- Sr-Au-Zn compound SrAu4Zn6 in P-6m2: r²SCAN unscreened Drude plasma energy 5.67 eV, minimum principal-axis bare plasma energy ħω_p,min 4.90 eV, energy of the lowest plasmon mode 10.35 eV, plasmonic figure of merit −ε′/ε″ at 633 nm 1.4, solar-weighted absorptance of an optically thick sample 20 %, fraction of daylight transmitted by a 10-nm-thick film 26 %
- Mn2Fe3Ge (manganese iron germanide) in I41/amd: r²SCAN d ln M/d ln V 0.91, bulk modulus 134 GPa
- SmY3V4O16 (samarium yttrium vanadium oxide) in C222: r²SCAN dNN(V–O) 1.70 Å, dNN(Y–O) 2.29 Å, dNN(Sm–O) 2.36 Å
- Ba3Sn2Ge2 (barium tin germanide) in Immm: r²SCAN plasma frequency 2.82 eV, Fermi-surface rms average of vF 4.14 ×10⁵ m/s, electrical resistivity times electron MFP 29.9 ×10⁻¹⁶ Ω m², min. plasma freq. 1.46 eV, maximum Drude plasma frequency 4.20 eV, ρλ product along the best axis 15.3 ×10⁻¹⁶ Ω m²